| Compound | Symmetry | Functional | Electronic density of states near the Fermi level (within about 0.4 eV) [states/eV per atom] |
|---|---|---|---|
| CaCu6Al6 | C2/m | HSE06 hybrid DFT | 0.224 |
| AlB2-type ZrB2 | P6/mmm | MS1 | 0.101 |